DFT results

Formula  Space group  Theory  Computed widest band gap in the vicinity of the Fermi level [eV]  Computed energy of the lowest unoccupied state relative to the highest occupied state [eV]
K2MoO3S  C2/m  HSE06 hybrid DFT  4.163  4.163